Calculated properties

an O vacancy with Mg in place of Hf beside it near the interface of monoclinic HfO2(001) on amorphous SiO2, 0.2 Å into the monoclinic HfO2 from interface 1
functional: DFT-HSE06
remark: one site in one model; a metastable level; a nearby site is lower; a lower state of another sort isn't counted; this method missed its lab check
height of the +1/0 charge-state transition level above the valence band maximum of monoclinic HfO₂: 0.80 eV
height of the 0/-1 charge-state transition level above the valence band maximum of monoclinic HfO₂: 4.24 eV